Computed values

orthorhombic CsFe$_{2}$S$_{3}$ (Cmcm), evaluated at temperature T = 600 K
functional: r2SCAN+rVV10
frequency below which heat is carried in 100 nm grains (50%): 57 cm-1
frequency below which heat is carried in 100 nm grains (90%): 179 cm-1